Simulation summary

| Compound | Symmetry | Functional | Net moment [μB per atom] |
|---|---|---|---|
| Ni2Pd2Pt5 | No. 139 | DFT-r2SCAN | 0.51 |
| IrSi2 | No. 225 | DFT-PBEsol | 0.00 |
| FeZr4Ru3Te4 | No. 121 | r²SCAN+rVV10 | 0.00 |
| SrB2O4 | Pbcn | DFT-HSE06 | 0.00 |